Ir5Re in No. 65, -1.5% biaxial strain in the (001) plane by GGA-PBEsol => lowest optical phonon at the zone centre (negative if imaginary) 122.2 cm⁻¹